DFT results

- ThCr2Si2-type BaNi₂As₂: r²SCAN Ni quadrupolar coupling constant CQ (absolute value) 3.57 MHz, Ni NQR frequency ν_NQR (highest line) 1.78 MHz, EFG tensor eigenvalue Vzz for As 3.78 ×10²¹ V/m², η of the EFG at As 0.00, As quadrupolar coupling constant CQ (absolute value) 28.4 MHz, As NQR frequency ν_NQR (highest line) 14.2 MHz
- BaCaFeSe₃ (barium calcium iron selenide) (Cmcm, orthorhombic): r2SCAN+rVV10 Ca quadrupolar coupling constant CQ (absolute value) 0.594 MHz, Ca NQR frequency ν_NQR (highest line) 0.119 MHz, EFG tensor eigenvalue Vzz for Fe -10.9 ×10²¹ V/m², η of the EFG at Fe 0.99
- intermetallic BaCaAg₂Zn₂ (P3̄m1, trigonal): r²SCAN Zn quadrupolar coupling constant CQ (absolute value) 14.7 MHz, Zn NQR frequency ν_NQR (highest line) 4.42 MHz
- FeAl(BO₃)₂ (R3̄, rhombohedral): r2SCAN+U O quadrupolar coupling constant CQ (absolute value) 4.80 MHz, O NQR frequency ν_NQR (highest line) 1.40 MHz